Crystal & Symmetry & System & Theory & Result \\
\hline
monoclinic CaCr₂Se₄ & P2/m & titanium substituting for chromium (TiCr) (site 2 of 2), 1-in-8 replacement & r²SCAN+rVV10 & calculated largest gap near EF 0.366 eV; calculated gap between the highest occupied and lowest unoccupied levels 0.366 eV \\
trigonal InSiTe₃ & P-31m & - & vdW-DF3-opt1 & volume 31 Å³/atom \\